one adsorbed Ru atom on an Mo(100) substrate | RPBE (remark: the same calculation in r2SCAN+rVV10 missed its lab check on metal adatoms) | E_ads (vs. isolated atom, negative = bound) -5.983 eV
Mo monomer on monolayer MoS2 | HSE06+D3(BJ)//r²SCAN+rVV10 (remark: the same calculation in r2SCAN+rVV10 missed its lab check on metal adatoms; functionals disagree on its spin) | E_ads (vs. isolated atom, negative = bound) -1.384 eV